α-cristobalite SiO₂(101) with a single-silanol density of 4.9 nm⁻², band of the O-H stretch of OH bonded to Ga (one mode per cell) at the reacting site after the step Ga-O-H* + HfCl4 → Ga-O-HfCl3* + HCl (earlier: GaMe3 binds at O-H and loses Me as CH4, then H2O replaces the grafted group's Me with OH, releasing CH4 (twice)), in-plane cell area of 1.6 nm²
functional: r²SCAN+rVV10
remark: not checked against measurements; the product may have lower forms
surface-normal component of the infrared intensity per cell: 24 km/mol

Si(001)-(2×1):H surface, band of the bend of GeH bonded to B, Ge and two Si (mixed with the Ge-B stretch of BH2 bonded to two Ge; 2 modes per cell) at the reacting site after the step BH3(g) + H* → BH2* + H2(g) (at a surface Ge atom next to Ge), in-plane cell area of 2.4 nm²
functional: r²SCAN+rVV10
remark: not checked against measurements; the product may have lower forms
surface-normal component of the infrared intensity per cell: 0.7 km/mol

β-Si3N4(0001) with 6.0 NH2 and 6.0 NH per nm², band of the O-C stretch of CH3 bonded to O (2 modes per cell) at the reacting site after the step N-H* + Si(nPr)(OMe)3 → N-Si(nPr)(OMe)2* + MeOH, 1.5 nm² cell
functional: PBEsol
remark: not checked against measurements; the product may have lower forms
surface-normal component of the infrared intensity per cell: 57 km/mol

InGaZnO₄ (amorphous, surface OH: 6.9 nm⁻²), band of the torsion of OH bonded to Ga (mixed with the skeletal bend at Si bonded to four O; Ga-O stretch of O bonded to Ga and Si; 2 modes per cell) at the reacting site after the step O-H* + Si(OEt)4 → O-Si(OEt)3* + EtOH, in-plane cell area of 1.2 nm²
functional: rev-vdW-DF2
remark: not checked against measurements; one small patch, and a learned potential made the glass; the product may have lower forms
surface-normal component of the infrared intensity per cell: 11 km/mol